DFT results

Mg2Co3Ga intermetallic, (10-10)-cut slab, roughly 8 angstroms thick, using the ordered phase's crystallographic axes
functional: PBEsol
density of electronic states g(E) within roughly 0.2 eV on either side of the Fermi level: 0.987 states/eV per atom
spin polarization near the Fermi level: -50.15 %
maximum local spin moment: 1.374 Bohr magnetons

Mg4LaY intermetallic [F-43m, No. 216], Ca dopant on an Y site (Ca(Y)), substitution level 1/8
functional: rVV10
substitution energy: -0.1 eV